| Compound | Symmetry | Case | Theory | Calculated Eg (direct) [eV] | experimental value |
|---|---|---|---|---|---|
| indium phosphide(100) surface | P42/mnm | 17.9 Å thin film | r2SCAN+D3(BJ)-ATM | 1.452 | bulk InP (F-43m): band gap 1.41 eV |
| MgPb3S4 | R-3m | - | r2SCAN+rVV10+SOC | 0.526 | - |
| ordered NaCl0.8Br0.2(010) surface | C2/m | 4.0 Å thin film | PBEsol+D3(BJ) | 4.339 | - |
| In3Ga3S2Te4 | Cm | 2D form, 2-layer | LDA | 1.147 | - |